DFT results

Crystal, Symmetry, Case, Functional, Remark, Result
NiPtCu8, P4/m, -, r2SCAN+rVV10, -, energy of formation -0.04 eV/atom
MnFe2Pd3, P4/mmm, on the lattice of MnFe2Co3, PET-OMat-S (machine-learned potential), -, lowest optical phonon at the zone centre (negative if imaginary) 142.7 cm⁻¹
orthorhombic Ba2CdBi2, Cmc2_1, -, PET-OMat-S (machine-learned potential), -, volume 41.3 Å³/atom
orthorhombic WMo2CoRu, Fmm2, -, AM05, -, calculated band gap 0.00 eV
tetragonal Mn2RhGe, P4/mmm, -, MS-B86bl, -, energy of formation -0.32 eV/atom
cubic ZrAuPdAl, F-43m, -, DFT-HSE06, doubtful: it includes the strain energy of another functional's geometry, energy of formation -0.79 eV/atom
tetragonal CsHSe, I4mm, -, GLLB-SC, doubtful, hole mass (harmonic mean over directions) 1.531 m_e
tetragonal ordered InAs0.8Sb0.2, I-4m2, -, DFT-r2SCAN, -, lattice constant a 4.390 Å; lattice constant c 30.91 Å; density 5.549 g/cm³; mean distance to the nearest neighbour 2.672 Å; shortest distance from Sb to its first shell of neighbours 2.791 Å; longest distance from Sb to its first shell of neighbours 2.791 Å
tetragonal LuPO4, P4/nbm, -, DFT-PBEsol, -, static permittivity 11.8
monoclinic LuBiO4, P2/c, -, DFT-HSE06, doubtful, transverse speed of sound in a polycrystal 1.702 km/s; elastic Debye temperature 247.0 K
rhombohedral Cd2HfSnO6, R3, "+3% equibiaxial strain in (0001), other strain components zero", DFT-PBEsol, without LO-TO splitting, top optical phonon 660 cm-1
orthorhombic Ba2Rh4Ga2AsP, Amm2, -, PET-OMat-S (machine-learned potential), -, bulk modulus 60 GPa
tetragonal MgScSe2, P4/mmm, -, DFT-PBEsol, doubtful, resistivity from phonons at 300 K (in the basal plane) 33.92 μΩ cm; resistivity from phonons at 300 K (along c) 23.91 μΩ cm; electron-phonon coupling constant λ 0.503; electrons' mean free path at 300 K 6.035 nm
orthorhombic SrYAgSe3, Cmcm, -, DFT (LDA), -, mean electron mass 0.75 m_e
tetragonal Ta2HfVN4, P4mm, at the lattice parameters of Ta2NbVN4, DFT-PBEsol, -, calculated band gap 0.00 eV
rhombohedral ordered Cs1.5Li1.5P, R-3m, -, DFT-PBEsol, -, elastic constant C33 27.70 GPa; elastic constant C44 8.70 GPa; Poisson's ratio (Hill average) 0.348; longitudinal speed of sound in a polycrystal 2.755 km/s; transverse speed of sound in a polycrystal 1.329 km/s; elastic Debye temperature 142.0 K
cubic Ni4In5Sn3, P-43m, -, DFT-HSE06, -, bulk modulus 95 GPa
tetragonal Ti2NiH2, I4/mmm, -, HISS, doubtful: it relaxed to a cell whose proportions differ from the given one's by over 8%, lowest optical phonon at the zone centre (negative if imaginary) 40.18 cm⁻¹
CaZnAl, P-62m, -, PET-MAD-S 1.6 (machine-learned potential), -, bulk modulus 56 GPa
monoclinic BaSnPbO3, Cc, -, DFT (LDA), doubtful: it includes the strain energy of another functional's geometry, energy of formation -1.94 eV/atom
orthorhombic ordered Ga0.25Al0.75Sb, Pmm2, -, DFT-PBEsol, -, energy of formation -0.12 eV/atom
orthorhombic CaAg2GeS4, I222, -, DFT-r2SCAN, -, volume 21.9 Å³/atom
CdZn4O5, R3m, +1% biaxial strain in the (0001) plane, DD-r2SCANH, -, calculated smallest direct gap 2.244 eV
InVO4, Cmcm, +1.5% shear strain between [010] and [001], DFT-PBEsol, -, energy relative to the unstrained cell 0.423 meV/atom; shear stress 0.667 GPa